DFT results

At the r²SCAN level, Y3Au4In2 (Amm2) shows a ρλ along the worst axis of 44.2 ×10⁻¹⁶ Ω m².

At the r²SCAN level, MnRh3In2 (#164) shows a ρλ along the worst axis of 23.1 ×10⁻¹⁶ Ω m² and a current spin polarisation P of 24 %.